Formula  Symmetry  Case  Theory  Lattice thermal conductivity within one 100 nm grain (a) [W/(m K)]  Lattice thermal conductivity within one 100 nm grain (b) [W/(m K)]  Lattice thermal conductivity within one 100 nm grain (c) [W/(m K)]
Ba2MgSb2  Ibam, No. 72  evaluated at temperature T = 600 K  r²SCAN+rVV10  0.53  0.51  0.87